crystal	symmetry	method	result
ordered In₀.₅Ga₀.₅P	#112	r2SCAN	electronic permittivity by r2SCAN 9.63
MgMo₂O₇	#205	NEVPT2	energy of Ni²⁺'s ³T2 band 1.05 eV; energy of Ni²⁺'s ³T1(F) band 1.77 eV; energy of Ni²⁺'s ³T1(P) band 3.39 eV